Calculated properties

monoclinic BiRb$_2$F$_6$ (space group P2$_1$/c) by r2SCAN → net moment 0.00 μB/atom
monoclinic K$_6$Br$_5$ (space group C2/m) by r2SCAN+rVV10 → net moment 0.00 μB/atom
wolframite TaInO$_4$ by r2SCAN → hole polaron mass 6.1 m_e
tetragonal Pt$_2$BaS$_3$ (space group P4$_1$2$_1$2) by r2SCAN+SOC (remark: The undoped crystal's own electrons and holes change the coefficient by 10 μV/K or more up to 10¹⁸ per cm³ at 900 K, and the second set's often at heavier doping and lower temperature too. Those values hang on the gap, and on giving electrons and holes the same relaxation time. r2SCAN usually makes a gap too narrow) → undoped Seebeck coefficient (a, 900 K) -41 μV/K
Zr4PtGa (space group P4/mcc) by r2SCAN → energy above hull 15 meV/atom, cohesive energy 5.88 eV/atom, states at Fermi level 0.83 per eV per atom, unenhanced Sommerfeld coefficient 11.76 mJ/(mol K²), density 8.54 g/cm³
Na$_3$AgO$_2$(001)/bismuth metasilicate (100) by r2SCAN+rVV10 with HSE06 band edges (remark: this method missed its lab check) → conduction offset (film less substrate) 0.58 eV
Nb2PtAl3 (space group P63/mmc) by r2SCAN → field gradient Vzz (Pt) 7.36 ×10²¹ V/m², field gradient's asymmetry (Pt) 0.00
tetragonal Pa$_2$Rb$_3$Se$_5$Cl$_2$ (space group I4/mmm) by r2SCAN+rVV10 → states at Fermi level 0.93 per eV per atom, unenhanced Sommerfeld coefficient 26.3 mJ/(mol K²)
monoclinic NiErO$_3$ (space group P2$_1$/c) by r2SCAN → Curie temperature without 4f moments 204 K, Curie Weiss temperature without 4f moments -14 K, spin wave stiffness 233 meV Å², exchange stiffness 1.8 pJ/m
tetragonal AlZnCo$_2$ (space group P4/mmm) by r2SCAN+SOC → orbital moments (spins along [1 −1 0], Co) 0.077 μB
rhombohedral Bi$_2$Au$_3$K$_3$ (space group R$\bar{3}$m), Au-197 Moessbauer spectrometry by r2SCAN+rVV10 → quadrupole splitting (Au) -3.58 mm/s, field gradient Vzz (Au) -33.0 ×10²¹ V/m², field gradient's asymmetry (Au) 0.36
TiCoPt2 (space group I4/mmm) by r2SCAN+SOC → magnetic anisotropy constant 0.24 MJ/m³, magnetic anisotropy energy 0.085 meV per magnetic atom, magnetic anisotropy field 1.6 T, magnetic hardness parameter 1.43, bound on the energy product 29 kJ/m³
orthorhombic ZrIBr$_2$ (space group Ama2) by r2SCAN+rVV10 shifted to the HSE06 gap → refractive index at long wavelengths 3.23, refractive index at 589 nm 1.56
hexagonal ordered Mg$_2$IrGe$_{0.5}$Si$_{0.5}$ (space group P$\bar{6}$m2) by r2SCAN → daylight through a 10 nm film 29 %
bismuth orthosilicate (100)/calcium molybdate (001) by r2SCAN+rVV10 with HSE06 band edges (remark: this method missed its lab check) → conduction offset (film less substrate) 0.57 eV
tetragonal IrCo$_8$ (space group I4/mmm) by r2SCAN → width of hyperbolic range 0.00 eV
Ba4TiSb4 (space group P42/nmc), Te on Sb's site by r2SCAN+rVV10 with HSE06 band edges (remark: further charges may be stable) → unpaired electrons (charge -1) 2
film of zirconium disilicide (010) on barium telluride (100) by r2SCAN+rVV10 → interface dipole 1.19 eV
rhombohedral Bi$_8$AuIr$_3$ (space group R$\bar{3}$) by r2SCAN+rVV10 → field gradient Vzz (Ir) -5.95 ×10²¹ V/m², field gradient's asymmetry (Ir) 0.99, quadrupole coupling size (Ir) 117 MHz, highest NQR line (Ir) 67.5 MHz, field gradient Vzz (Au) 15.2 ×10²¹ V/m², field gradient's asymmetry (Au) 0.00
rhombohedral RhFeF$_6$ (space group R$\bar{3}$) by r2SCAN+SOC → orbital moments (spins along c, Fe) 0.022 μB, orbital moments (spins along a, Fe) 0.022 μB
ScTiIn (space group Cmcm) by r2SCAN+SOC → magnetic anisotropy constant 0.027 MJ/m³, magnetic anisotropy energy 0.011 meV per magnetic atom
L12 CuPt$_3$ by r2SCAN → field gradient Vzz (Pt) -3.53 ×10²¹ V/m², field gradient's asymmetry (Pt) 0.00
monoclinic HfO2 (space group P21/c), interstitial H next to interstitial O by HSE06 → binding energy (positive if they attract) (Fermi level at the host's own trapped hole's level) -0.25 eV
MgCrV(PO4)2F2 (space group P1) by r2SCAN+SOC → magnetic anisotropy constant 0.062 MJ/m³, magnetic anisotropy energy 0.034 meV per magnetic atom
rhombohedral ordered Ta$_{0.5}$Nb$_{0.5}$VO$_3$ (space group R3) by r2SCAN+U → rms displacement along one axis at 298 K (Ta) 0.058 Å, rms displacement along one axis at 298 K (Nb) 0.060 Å, rms displacement along one axis at 298 K (V) 0.066 Å, rms displacement along one axis at 298 K (O) 0.075 Å
tetragonal Ir$_6$MnCr (space group P4/mmm) by r2SCAN+SOC → magnetic anisotropy constant -0.18 MJ/m³, magnetic anisotropy energy -0.062 meV per magnetic atom
rhombohedral Al$_2$Fe$_2$V$_3$ (space group R$\bar{3}$m) by r2SCAN+SOC → orbital moments (spins along c, Fe) 0.029 μB, orbital moments (spins along a, Fe) 0.038 μB
orthorhombic Hg$_2$GeO$_4$ (space group Fddd), substitutional F impurity at the O site (F$_{O}$), in equilibrium with the competing phases the host would decompose into by r2SCAN+rVV10 with HSE06 band edges → formation energy with Fermi level in mid gap 0.16 eV
triclinic Ga$_2$HgTe$_3$Se (space group P1) by r2SCAN+rVV10 → field gradient Vzz (Hg) 5.37 ×10²¹ V/m², field gradient's asymmetry (Hg) 0.99, quadrupole coupling size (Hg) 50.2 MHz, highest NQR line (Hg) 29.0 MHz
Ca3In2As4 (space group Pnnm), In vacancy by HSE06 → transition level above valence band (-1/-3) 0.52 eV, transition level below conduction band (-1/-3) 0.36 eV
film of bismuth oxyselenide (112) on Ag$_2$ZnSiO$_4$(010) by r2SCAN+rVV10 → interface dipole -0.84 eV
In3AlN4 (space group Cm), neutral In vacancy, site 2a at 0 0 0, In-rich by r2SCAN → unrelaxed formation energy 6.64 eV